Computed values

Q: What does DFT (LDA) give for the (100) SiGe surface [Pmma, #51] (film thickness: 9.9 Å, termination: H)?
A: The excess energy per unit surface area vs. the bulk and free H2 molecules is 0.198 J/m².

Task: estimate the vdW-DF-cx result for the (001) surface of diamond cubic Si [Fd-3m] (8.2 Å film, hydrogen-capped) (remark: doubtful: it includes the strain energy of another functional's geometry).
Answer: excess energy per unit surface area vs. the bulk and free H2 molecules 0.598 J/m²

Q: What does MS2 give for the (10-10) 4H-silicon carbide surface (film thickness: 5.3 Å, termination: H) (remark: doubtful: it includes the strain energy of another functional's geometry)?
A: The excess energy per unit surface area vs. the bulk and free H2 molecules is -0.138 J/m².

Q: What does WC give for the (11-20) surface of hexagonal-diamond Ge [P63/mmc] (12.0 Å film, hydrogen-capped) (remark: doubtful: it includes the strain energy of another functional's geometry)?
A: The excess energy per unit surface area vs. the bulk and free H2 molecules is 0.269 J/m².

Q: What does revPBE give for the (100) Si3GeSn2 surface [Imm2, #44] (film thickness: 4.1 Å, termination: H) (remark: doubtful: it includes the strain energy of another functional's geometry)?
A: The excess energy per unit surface area vs. the bulk and free H2 molecules is 0.250 J/m².

Task: estimate the PET-OMat-S (machine-learned potential) result for the (10-10) face of tin germanide (SnGe) [P63mc, #186] (film thickness: 3.7 Å, termination: H).
Answer: excess energy per unit surface area vs. the bulk and free H2 molecules 0.281 J/m²

Q: What does DFT-PBE give for the (110) carbon surface [Fd-3m, #227] (film thickness: 11.4 Å, termination: H)?
A: The excess energy per unit surface area vs. the bulk and free H2 molecules is -0.815 J/m².

Q: What does DFT (LDA) give for the (110) surface of alpha-Sn [Fd-3m] (9.4 Å film, hydrogen-capped) (remark: doubtful: it includes the strain energy of another functional's geometry)?
A: The excess energy per unit surface area vs. the bulk and free H2 molecules is 0.410 J/m².